compound & symmetry & system & theory & remark & result \\
\hline
TbBiO$_2$Cl$_2$ & P4/nmm & - & r2SCAN+rVV10 & - & compression modulus 72 GPa \\
LiIr$_3$ & Imm2 & - & r2SCAN, from the Fermi surface & - & ⟨ω$_p$⟩ 6.21 eV \\
BaBr$_4$ & P$\bar{1}$ & - & r2SCAN+rVV10 & - & modulus of rigidity (G) 8 GPa; Young's modulus of elasticity 22 GPa \\
orthorhombic BaNi$_2$P$_4$ & - & (112) slab, without spin polarization & r2SCAN & - & workfunction 3.88 eV \\
PrOS & Cmce & gap: HSE06, wavelength: 589, thickness: 500 & r2SCAN with independent particles and HSE06's gap & - & spread in the absorption edge across light polarizations 1.11 eV; absorption coefficient at 589 nm 0.00 per μm; maximum theoretical power conversion efficiency (PCE) of a solar absorber layer 500 nm thick 2.2 %; high-frequency dielectric constant ε$_∞$ in the independent-particle approximation 5.20 \\
La2Ir5B4 & Fmmm & (010) surface & RPBE & on (010), next to Ir and La & ΔE‡(N$_2$* dissociation, RPBE) 1.38 eV; RPBE energy of N$_2$ fragments coadsorbed on neighboring sites -1.31 eV; RPBE transition-state energy for N$_2$ dissociation 0.199 eV \\
HfTiRe & Imma & (211) slab & r2SCAN & - & workfunction 3.76 eV \\
Ta4Fe2N & Fd-3m & - & r2SCAN & - & theoretical density 14.36 g/cc; signed distance to the hull of all other phases (positive above) -30 meV per atom; cohesive energy (E$_{coh}$) 7.09 eV/atom; electronic density of states at the Fermi level N(E$_F$) 0.42 per eV per atom \\
Ta3AlC & Cmcm & - & r2SCAN & - & theoretical density 13.09 g/cc; signed distance to the hull of all other phases (positive above) 35 meV per atom; cohesive energy (E$_{coh}$) 7.49 eV/atom; electronic density of states at the Fermi level N(E$_F$) 0.34 per eV per atom \\
Ta$_4$Mo$_3$Ir & Im$\bar{3}$m & - & PBEsol & - & compression modulus 263 GPa \\
ZrAl2Ge & I4/mmm & - & PBEsol & - & cell volume per atom 17.0 Å³ per atom \\
Ta$_3$B$_2$ & P4/mbm & dilute solid solution of aluminum & r2SCAN & - & E$_{sol}$(Al) 0.66 eV; E$_{sol}$(Al) at the solubility limit 1.22 eV; relaxation volume of the Al solute -3.1 Å3 \\